Hf₄InGaN₂ [P-6m2]
functional: r2SCAN+rVV10
mean density of states in a window of roughly ±0.4 eV centred on EF: 0.314 states/eV per atom

hexagonal MnCoGe [P6₃/mmc], Ga-on-Co substitution, 1-in-12 replacement
functional: r2SCAN
substitution energy: 1.3 eV